Computed values

A sheet of CdCl2 was studied in DFT-PBEsol, where its electron affinity equals 3.91 eV.

Within r2SCAN+D3(BJ), a two-dimensional structure of stannic sulfide (uniaxial Δa/a0 = +1%, with a the shortest lattice vector) is found to have an electron affinity of 5.22 eV.

Within rSCAN, a two-dimensional structure of Bi3SbSe6 (uniaxial strain of +2% in the sheet plane, transverse to the shortest primitive vector, no Poisson relaxation) (remark: doubtful) is found to have an electron affinity of 5.17 eV.

Within DFT-PBE, a sheet of ScSb3Se2Te4 (+4.8% uniaxial strain in its plane, at right angles to a shortest lattice vector) (remark: doubtful) is found to have an electron affinity of 4.22 eV.